EuY$_{3}$S$_{6}$ in P2$_{1}$/m by HSE06 hybrid DFT -> computed minimum vertical gap between the valence and conduction bands 0.17 eV
C20H20Cl4CuN14 in P-1 by HSE06 hybrid DFT -> computed minimum vertical gap between the valence and conduction bands 2.87 eV
CsUCl4 in C2/c by r²SCAN+U -> computed minimum vertical gap between the valence and conduction bands 0.37 eV, computed SOC-corrected band gap 0.55 eV
RbK2CdH5 in I4/mcm by HSE06 hybrid DFT -> computed minimum vertical gap between the valence and conduction bands 4.38 eV, computed SOC-corrected band gap 4.32 eV
KCaNb$_{2}$O$_{6}$F in Imma by r2SCAN meta-GGA -> computed minimum vertical gap between the valence and conduction bands 3.75 eV
C14H12FeN2O6 in C2/c by HSE06 hybrid DFT -> computed minimum vertical gap between the valence and conduction bands 2.55 eV
TlH$_{2}$Cl$_{3}$ in C2/c by HSE06 hybrid DFT -> computed minimum vertical gap between the valence and conduction bands 5.65 eV, computed SOC-corrected band gap 5.05 eV, computed direct band gap with SOC 5.24 eV
CsTl$_{2}$AgCl$_{4}$ in Cmcm by r²SCAN+rVV10 -> computed minimum vertical gap between the valence and conduction bands 3.08 eV, computed SOC-corrected band gap 2.95 eV